Computed values

[HSE06+SOC] SrCaMgP2 (space group Cmc21, no. 36), mobile electrons: peak thermoelectric power factor per relaxation time at room temperature = 3.7 ×10¹⁰ W/(m K² s), peak thermoelectric power factor per relaxation time at 600 K = 11 ×10¹⁰ W/(m K² s), peak thermoelectric power factor per relaxation time at 900 K = 22 ×10¹⁰ W/(m K² s)
[r2SCAN+SOC] InAlS3 (space group Cmc21, no. 36), mobile electrons: S at carrier concentration 1e+18 cm⁻³ and T = 900 K = -656 μV K⁻¹, S at carrier concentration 1e+19 cm⁻³ and T = 900 K = -459 μV K⁻¹, S at carrier concentration 1e+20 cm⁻³ and T = 900 K = -268 μV K⁻¹, S at carrier concentration 1e+21 cm⁻³ and T = 900 K = -124 μV K⁻¹
[HSE06+SOC] C4H10CuIN2 (space group C2/m, no. 12), mobile electrons: peak thermoelectric power factor per relaxation time at room temperature = 3.8 ×10¹⁰ W/(m K² s), peak thermoelectric power factor per relaxation time at 600 K = 10 ×10¹⁰ W/(m K² s), peak thermoelectric power factor per relaxation time at 900 K = 19 ×10¹⁰ W/(m K² s)
[r²SCAN] Ca4Ta2O9 (space group P-3c1, no. 165) (remark: without LO-TO splitting): maximum zone-center phonon frequency (no LO-TO splitting) = 776 cm-1